First-principles data

Compound; Space group; Functional; Result
K8 Pb1; I4/mmm, #139; r2SCAN meta-GGA; calculated band-gap energy 0.00 eV
Nb2B3; P4/mbm; GGA-PBE; formation energy per atom 0.38 eV/atom
Cl6 Cr1 Cs2 Pb1; I4/mmm, #139; r²SCAN+U+rVV10; "density 4.06 g cm⁻³; signed distance to the hull of all other phases (positive above) 21 meV atom⁻¹"
As2 B1 Cs3; C2/c, #15; r2SCAN meta-GGA; magnetic moment 0.00 μB per atom